[DFT-HSE06] SnZrGe₂O₈ (Cmmm), superlattice, 1/1 stacking: theoretical band gap = 3.8 eV
[RPA@r2SCAN] Nb₂SiC (P6₃/mmc): formation energy = -0.6 eV/atom
[DFT-r2SCAN] LaNiGe2 (Cmcm): volume = 19 Å³/atom
[DFT-PBEsol] GaAlSSe₂ (Pmm2), superlattice, 2/2 stacking (remark: doubtful): mean electron effective mass = 0.25 m_e